crystal & symmetry & functional & C44 [GPa] & ν (Hill average) & H$_V$ (empirical estimate) [GPa] & longitudinal sound speed in the polycrystalline material [km/s] & polycrystalline shear wave velocity [km/s] & Debye temperature from elastic constants [K] \\
\hline
tetragonal In$_3$P$_2$As & I$\bar{4}$m2, tetragonal & GFN1-xTB (tight binding) & 26.13 & 0.349 & 3.150 & 4.277 & 2.058 & 229.5 \\